DFT results

BiRuO5 [P-1] was studied in r2SCAN+rVV10, where its ΔHf equals -1.03 eV per atom.
Within r2SCAN, BaLa5Ir3 [P-6m2] is found to have a computed E_gap of 0.00 eV.
Within r2SCAN+rVV10, Cd2AsSe4F [P1] is found to have a ΔHf of -0.70 eV per atom.
Within r2SCAN, CeY2Fe9 [R-3m] is found to have a cell volume per atom of 15.8 Å³ per atom.
Ba3PbTe4 [Pm-3m] was studied in r2SCAN+rVV10, where its net magnetic moment μ equals 0.00 μB/atom.
ZrPdB [P321] was studied in r2SCAN, where its mass per unit volume equals 8.47 g/cc, its energy above the lowest-energy combination of other phases equals 38 meV atom⁻¹, its cohesive energy of the solid equals 6.22 eV per atom and its D(EF) equals 0.29 per eV per atom.
Within r2SCANh, MgZnBe4N4 [P2/m] is found to have a ΔHf of -0.99 eV per atom.
Within r2SCAN, Zr2GeO6 [P2_1/c] is found to have a mass per unit volume of 5.83 g/cc and a cohesive energy of the solid of 6.66 eV per atom.
Within r2SCAN, SrRu2O4 [Cmmm] is found to have a cell volume per atom of 14.7 Å³ per atom.
Within r2SCAN+rVV10, Zn3Sb2P4 [P2_1/c] is found to have a computed smallest valence-to-conduction band separation at the same k-point of 0.99 eV.
Within r2SCAN, the (110) surface of Pd2CoSi [Pnma] is found to have an electron work function of 4.74 eV.
Within r2SCAN+rVV10, MnCu4C2S2 [P1] is found to have a ΔHf of -0.24 eV per atom.
Within r2SCAN, CeY2H6 [Immm] is found to have a cell volume per atom of 12.5 Å³ per atom.
CrNbO5 [P21/c] was studied in r2SCAN+U+rVV10, where its ΔHf equals -2.30 eV per atom.
Within r2SCAN, Nb5Si2 [P4_2/nmc] is found to have a ΔHf of -0.40 eV per atom.
Within r2SCAN+U+rVV10, Cu4PtO5 [C2/m] is found to have a cell volume per atom of 11.5 Å³ per atom.
Within r2SCAN+rVV10, Rb2CrS2 [Immm] is found to have a bulk modulus B of 34 GPa.
Rb2K2ZrPo4 [P-4] was studied in r2SCAN, where its cell volume per atom equals 48.0 Å³ per atom.
TiCrMnC [P4/nmm] was studied in PBEsol, where its bulk modulus B equals 214 GPa.
NdTi5Sb [R3m] (no spin) was studied in r2SCAN, where its ΔHf equals -0.11 eV per atom.
cesium monoantimonide (CsSb) [P2_12_12_1] was studied in r2SCAN+rVV10, where its G equals 5 GPa and its Young's modulus equals 14 GPa.
Within r2SCAN, ScTi4Al15 [I4/m] is found to have a cell volume per atom of 16.0 Å³ per atom.
Within PBEsol+DMFT at 600 K with a fixed double counting, Ti4CrMnInAl [Pmm2] (double counting: fixed, bands: pbesol, kelvin: 600) is found to have a spectral weight on magnetic ions normalised to the total at the poorer edge of the DMFT energy gap, assigned 0 if there is no gap or a broad band sets it of 0.00 %.
The (21-1) surface of Sn2Ge [C2/m] was studied in r2SCAN, where its specific surface energy equals 0.78 J m⁻².